Computed values

Fe3CoNi8 (space group P2/m) ([001] axis strained uniaxially by +2.25%) was studied in PBE, where its lattice constant a equals 5.041 Å, its lattice constant b equals 3.482 Å, its lattice constant c equals 8.084 Å, its density equals 8.594 g/cm³, its mean distance to the nearest neighbour equals 2.491 Å and its shortest distance from Fe to its first shell of neighbours equals 2.487 Å. lead chloride (PbCl2) (space group P3m1) was studied in LDA, where its calculated band gap equals 2.47 eV. When PbCl2 (orthorhombic, Pnma) is measured, the band gap is 4.88 eV (298 K). Within PBEsol, Au4PbSiP2Bi2 (space group Amm2) (with the lattice vectors of Au4PbSiP2Sb2) is found to have a density of states within about 0.2 eV of the Fermi level of 0.356 states/eV per atom. Li4Cl3Br (space group C2/m) (-2.4% biaxial strain in the (010) plane) was studied in PBE0@PBE, where its calculated smallest direct gap equals 7.934 eV. Si4C3Ge (space group Amm2) was studied in PBEsol, where its lattice constant a equals 3.159 Å, its lattice constant b equals 6.680 Å, its lattice constant c equals 9.478 Å, its density equals 3.670 g/cm³ and its mean distance to the nearest neighbour equals 1.953 Å. Within PET-OMat-S (machine-learned potential), TiGeC2 (space group P63mc) (remark: without LO-TO splitting) is found to have a top optical phonon of 723 cm⁻¹. Within HSE06, InGaAlSb3 (space group P3m1) ([1-100] axis strained uniaxially by +1.5%) (remark: doubtful: it includes the strain energy of another functional's geometry) is found to have an energy relative to the unstrained cell of 0.877 meV/atom. Ca3GeS (space group Imma) ([010] axis strained uniaxially by -4.5%) was studied in LDA, where its energy relative to the unstrained cell equals 10.10 meV/atom and its uniaxial stress, positive in tension equals -2.785 GPa. MgCu4Sn (space group F-43m) (+1.5% uniaxial strain along [110], other dimensions held) was studied in PBE (remark: doubtful), where its density of states within about 0.2 eV of the Fermi level equals 0.154 states/eV per atom. PtCoNi2Ge2Si2 (space group Pm) (-1.5% equibiaxial strain in (010)) was studied in PBEsol, where its density of states within about 0.2 eV of the Fermi level equals 0.302 states/eV per atom, its energy relative to the unstrained cell equals 3.478 meV/atom and its mean in-plane stress, positive in tension equals -2.857 GPa. Within B3LYP, Cd4S3Se (space group P3m1) (-0.5% biaxial strain in the (0001) plane) is found to have a calculated smallest direct gap of 1.871 eV. InAlPAs (space group R3m) (-2% equibiaxial strain in (10-10)) was studied in GFN1-xTB (tight binding), where its volume equals 22.9 Å³ per atom. Within PBE, Ti4SSe5Te2 (space group Pm) (remark: doubtful: it includes the strain energy of another functional's geometry) is found to have an energy of formation of -0.91 eV per atom. TiNbCAl (space group R3m) was studied in PBEsol, where its energy of formation equals -0.64 eV per atom. Within LDA, a free-standing 2D crystal of zirconium disulfide (ZrS2) (uniaxially strained in-plane by +4.8%, normal to a shortest lattice vector, remaining dimensions unchanged) is found to have a lowest optical phonon at the zone centre (negative if imaginary) of 141.2 cm⁻¹. beta-lutetium pyrosilicate was studied in r2SCAN (remark: without LO-TO splitting), where its top optical phonon equals 1108 cm⁻¹. Within PBE+D3(BJ), KAuF4 (space group I4/mcm) (remark: doubtful) is found to have a hole mass (harmonic mean over directions) of 3.303 m_e. Pt3CoAl4 (space group R3) was studied in PBEsol, where its density of states within about 0.2 eV of the Fermi level equals 0.587 states/eV per atom. La2Au4GaSb (space group R-3m) (+2.4% biaxial strain in the (10-10) plane) was studied in PET-MAD-S 1.6 (machine-learned potential), where its volume equals 23.2 Å³ per atom. Within PET-MAD-S 1.6 (machine-learned potential), SrPbCl4 (space group R-3m) is found to have a volume of 28.6 Å³ per atom. SiSn (space group P63mc) was studied in PBE, where its elastic constant C44 equals 29.92 GPa, its Poisson's ratio (Hill average) equals 0.228, its Vickers hardness (empirical estimate) equals 5.591 GPa, its longitudinal speed of sound in a polycrystal equals 4.906 km/s, its transverse speed of sound in a polycrystal equals 2.913 km/s and its elastic Debye temperature equals 316.5 K. ordered Mg0.625Cd0.375S (space group P-42m) was studied in PBEsol, where its calculated band gap equals 2.29 eV. Within WC, niobium phosphide (NbP) (space group Fm-3m) is found to have a volume of 15.9 Å³ per atom. Within PBEsol, TaNi3Cu3Ga (space group Pmmm) (-2.4% uniaxial strain along [100]) is found to have a longest distance from Ga to its first shell of neighbours of 2.632 Å. Within MACE-MPA-0+D3(BJ) (machine-learned potential), BST50 (BaSrTi2O6) (space group Cm) (-1% equibiaxial strain in (001)) is found to have a lowest optical phonon at the zone centre (negative if imaginary) of -64.74 cm⁻¹. Cr2VAs2I2 (space group C2/m) (+0.8% uniaxial strain along [001]) was studied in PBEsol, where its density of states within about 0.2 eV of the Fermi level equals 0.382 states/eV per atom, its spin polarisation near the Fermi level equals 46.87 %, its largest spin moment on one atom equals 2.931 μB, its energy relative to the unstrained cell equals 0.148 meV/atom and its uniaxial stress, positive in tension equals 0.322 GPa. LiMnSnO4 (space group Pmc21) (ferromagnetic) was studied in PW91, where its net moment equals 0.57 μB per atom. Within PBE, Mn5GeSi2 (space group Amm2) is found to have a lattice constant a of 4.849 Å, a lattice constant b of 12.05 Å and a lattice constant c of 6.996 Å. Within MACE-MPA-0 (machine-learned potential), SnCSi2O8 (space group Pmmm) (remark: without LO-TO splitting) is found to have a top optical phonon of 950 cm⁻¹. KLaTi2O6 (space group I-42m) (under biaxial strain of +1.6% in the (001) plane, other dimensions fixed) was studied in PBE, where its calculated smallest direct gap equals 1.807 eV. Within MACE-MPA-0 (machine-learned potential), Mg2CdZnTe4 (space group Cm) is found to have a shear modulus (Hill average) of 13.74 GPa and a Young's modulus (Hill average) of 36.54 GPa. α-cristobalite-like carbon dioxide was studied in LDA, where its lattice constant a equals 3.979 Å, its lattice constant c equals 5.508 Å, its density equals 3.353 g/cm³, its mean distance to the nearest neighbour equals 1.363 Å and its shortest distance from C to another atom equals 1.363 Å. As measured, CO2 (cubic, Pa-3) has a density of 1.56 g/cm³ (194 K).